Simulation summary

r2SCAN gives SrCa₃Zn₆Ga₂ (space group R3m) a calculated density of 5.032 g/cm3, an average nearest-neighbor distance of 2.897 Å, a lattice parameter along the a axis of 5.547 Å, a c of 27.48 Å and a mean distance between the zinc site and the 6 closest atoms of 2.781 Å.

r2SCAN gives Ba₂Mg₃Ge (space group R-3m) a calculated density of 3.868 g/cm3, an average nearest-neighbor distance of 3.295 Å, a lattice parameter along the a axis of 6.191 Å, a c of 16.30 Å and a mean distance between the germanium site and the 6 closest atoms of 3.252 Å.

HSE06 gives ScSeCl (space group F-43m) a calculated density of 3.915 g/cm3, an average nearest-neighbor distance of 2.800 Å, a lattice parameter along the a axis of 6.466 Å and a mean distance between the scandium site and the 8 closest atoms of 2.800 Å.

r2SCAN predicts that Mo2Ge (space group I4/mmm) has a calculated density of 9.697 g/cm3, an average nearest-neighbor distance of 2.691 Å, a lattice parameter along the a axis of 3.219 Å, a c of 8.743 Å and a mean distance between the molybdenum site and the 10 closest atoms of 2.743 Å.

HSE06 gives K2InI5 (space group C2) a calculated density of 3.332 g/cm3, an average nearest-neighbor distance of 3.027 Å, a lattice parameter along the a axis of 15.30 Å, a unit cell dimension b of 7.291 Å, a c of 8.990 Å and a ∠(a, c) of the conventional cell of 124.7 °.

PBEsol predicts that IrWO₅ (space group I4mm) (remark: doubtful) has a calculated density of 6.189 g/cm3, a c of 8.931 Å and a mean distance between the iridium site and the 5 closest atoms of 1.936 Å.

r2SCAN gives CaLaZn4 (space group Imm2) a calculated density of 5.657 g/cm3, an average nearest-neighbor distance of 2.794 Å, a lattice parameter along the a axis of 4.597 Å, a unit cell dimension b of 7.464 Å, a c of 7.537 Å and a mean distance between the zinc site and the 10 closest atoms of 3.015 Å.

r2SCAN+D3(BJ) gives V₂Pt₂S₆TeSe (space group Cm) a calculated density of 6.289 g/cm3, an average nearest-neighbor distance of 2.357 Å, a lattice parameter along the a axis of 11.50 Å, a unit cell dimension b of 7.029 Å, a c of 7.924 Å and a ∠(a, c) of the conventional cell of 132.7 °.

r2SCAN gives Tl₂NbIO₆ (space group R3m) a calculated density of 7.529 g/cm3, an average nearest-neighbor distance of 2.039 Å, a lattice parameter along the a axis of 6.005 Å, a c of 15.35 Å, a mean nearest-neighbour (NN) distance of iodine for a coordination number of 3 of 1.853 Å and a mean nearest-neighbour (NN) distance of niobium for a coordination number of 3 of 1.816 Å.

r2SCAN gives Co₂Al₂GaSi (space group Imma) a calculated density of 5.531 g/cm3, an average nearest-neighbor distance of 2.403 Å, a lattice parameter along the a axis of 5.380 Å, a unit cell dimension b of 5.395 Å, a c of 11.16 Å and a mean distance between the gallium site and the 9 closest atoms of 2.564 Å.

r2SCAN predicts that Zn₂Ni₃In (space group R-3m) has a calculated density of 8.263 g/cm3, an average nearest-neighbor distance of 2.449 Å, a lattice parameter along the a axis of 4.803 Å, a c of 12.72 Å and a mean distance between the zinc site and the 16 closest atoms of 2.950 Å.

r2SCAN gives MnHfH₆ (space group R-3m) a calculated density of 7.586 g/cm3, an average nearest-neighbor distance of 1.659 Å, a lattice parameter along the a axis of 4.021 Å, a c of 11.23 Å and a mean distance between the hydrogen site and the 2 closest atoms of 1.708 Å.

r2SCAN+D3(BJ) gives ZrS₂ (space group P6₃mc) a calculated density of 3.743 g/cm3, an average nearest-neighbor distance of 2.563 Å, a lattice parameter along the a axis of 3.672 Å, a c of 11.80 Å and a mean distance between the zirconium site and the 6 closest atoms of 2.563 Å. In experiments on ZrS2 (P-3m1), the density is 3.82 g/cm³ (pycnometry).

r2SCAN gives InSe (space group Pnnm) a calculated density of 5.809 g/cm3, an average nearest-neighbor distance of 2.648 Å, a lattice parameter along the a axis of 4.851 Å, a unit cell dimension b of 11.04 Å, a c of 4.137 Å and a mean distance between the selenium site and the 3 closest atoms of 2.675 Å. In the lab, InSe (phase not stated) shows a density of 5.55 g/cm³.

r2SCAN predicts that ScBa₂TaO₆ (space group Amm2) has a calculated density of 7.013 g/cm3, an average nearest-neighbor distance of 2.152 Å, a lattice parameter along the a axis of 8.315 Å, a unit cell dimension b of 5.825 Å, a c of 5.833 Å and a mean distance between the barium site and the 3 closest atoms of 2.801 Å.

r2SCAN+rVV10 predicts that YAlI4 (space group C2/m) has a calculated density of 4.308 g/cm3, an average nearest-neighbor distance of 3.042 Å, a lattice parameter along the a axis of 15.51 Å, a unit cell dimension b of 4.398 Å, a c of 8.088 Å and a ∠(a, c) of the conventional cell of 119.4 °.

HSE06 predicts that Fr3CsBr4F4 (space group Amm2) has a calculated density of 5.002 g/cm3, an average nearest-neighbor distance of 2.615 Å, a lattice parameter along the a axis of 6.275 Å, a unit cell dimension b of 6.275 Å, a c of 20.20 Å and an average distance from the F site to the atoms in its nearest-neighbour shell of 2.502 Å.

PBEsol gives EuIr₂Ge₂ (space group I4/mmm) a calculated density of 12.67 g/cm3, an average nearest-neighbor distance of 2.601 Å, a lattice parameter along the a axis of 4.138 Å, a c of 10.44 Å and a mean distance between the europium site and the 16 closest atoms of 3.265 Å. In the lab, it shows a = 4.172, c = 10.543 Å (CeAl2Ga2 type).

r2SCAN gives VGa (space group P21/m) a calculated density of 7.254 g/cm3, an average nearest-neighbor distance of 2.511 Å and a mean nearest-neighbour (NN) distance of vanadium for a coordination number of 11 of 2.687 Å.

PBEsol gives Y₂RhGa₃ (space group Cm) a calculated density of 7.083 g/cm3, an average nearest-neighbor distance of 2.678 Å, a lattice parameter along the a axis of 10.25 Å, a unit cell dimension b of 4.268 Å, a c of 6.988 Å and a ∠(a, c) of the conventional cell of 131.3 °.

r2SCAN predicts that RhPt (space group Pm-3m) has a calculated density of 16.72 g/cm3, an average nearest-neighbor distance of 2.679 Å, a lattice parameter along the a axis of 3.093 Å and a mean distance between the platinum site and the 8 closest atoms of 2.679 Å.

r2SCAN predicts that Na₃Bi₂SbTe₆ (space group C2/m) has a calculated density of 5.832 g/cm3, an average nearest-neighbor distance of 3.142 Å, a lattice parameter along the a axis of 7.719 Å, a unit cell dimension b of 13.37 Å, a c of 8.008 Å and a ∠(a, c) of the conventional cell of 108.7 °.

r2SCAN predicts that NbRuMo (space group P3m1) has a calculated density of 10.24 g/cm3, an average nearest-neighbor distance of 2.704 Å, a lattice parameter along the a axis of 4.420 Å, a c of 2.780 Å and a mean distance between the ruthenium site and the 8 closest atoms of 2.738 Å.

r2SCAN gives Mg₄SnGe₃N₈ (space group P1) a calculated density of 4.620 g/cm3, an average nearest-neighbor distance of 1.924 Å, a lattice parameter along the a axis of 5.242 Å, a unit cell dimension b of 5.603 Å, a c of 6.680 Å and a mean nearest-neighbour (NN) distance of germanium for a coordination number of 4 of 1.872 Å.

HSE06 gives NaZnAsO4 (space group I-4) a calculated density of 3.536 g/cm3, an average nearest-neighbor distance of 1.826 Å, a lattice parameter along the a axis of 5.246 Å, a c of 7.755 Å and a mean distance between the zinc site and the 4 closest atoms of 1.972 Å.

HSE06 gives BaTa₂O₆ (space group Pbam) a calculated density of 7.923 g/cm3, an average nearest-neighbor distance of 2.011 Å, a lattice parameter along the a axis of 6.075 Å, a unit cell dimension b of 10.51 Å, a c of 3.908 Å and a mean distance between the tantalum site and the 6 closest atoms of 1.990 Å. Measurements on BaTa2O6 (hexagonal, P6/mmm) find a density of 7.65 g/cm³ (experimental density).

r2SCAN predicts that Ba₂ZnCd₃Ge₄ (space group C222) has a calculated density of 6.620 g/cm3, an average nearest-neighbor distance of 2.829 Å, a lattice parameter along the a axis of 6.653 Å, a unit cell dimension b of 10.94 Å, a c of 6.670 Å and a mean distance between the zinc site and the 4 closest atoms of 2.696 Å.

r2SCAN gives TaVAsP (space group Imm2) a calculated density of 9.160 g/cm3, an average nearest-neighbor distance of 2.457 Å, a lattice parameter along the a axis of 3.258 Å, a unit cell dimension b of 3.359 Å, a c of 11.19 Å and a mean distance between the vanadium site and the 6 closest atoms of 2.470 Å.

r2SCAN gives Ba₂HFCl₂ (space group P-4m2) a calculated density of 4.340 g/cm3, an average nearest-neighbor distance of 2.843 Å, a lattice parameter along the a axis of 4.406 Å, a c of 7.206 Å and a mean distance between the barium site and the 4 closest atoms of 2.651 Å.

r2SCAN predicts that Ca₄CuAu₃Ga₂ (space group Cm) has a calculated density of 7.085 g/cm3, an average nearest-neighbor distance of 2.787 Å, a lattice parameter along the a axis of 7.180 Å, a unit cell dimension b of 8.947 Å, a c of 7.200 Å and a ∠(a, c) of the conventional cell of 104.7 °.

r2SCAN predicts that Zn₂BiS (space group R-3m) has a calculated density of 7.595 g/cm3, an average nearest-neighbor distance of 2.647 Å, a lattice parameter along the a axis of 3.665 Å, a c of 20.97 Å and a mean distance between the zinc site and the 3 closest atoms of 2.538 Å.

r2SCAN gives Sn5Ge4C3 (space group P3m1) a calculated density of 6.329 g/cm3, an average nearest-neighbor distance of 2.320 Å, a lattice parameter along the a axis of 3.268 Å, a c of 26.10 Å and a mean distance between the carbon site and the 4 closest atoms of 2.060 Å.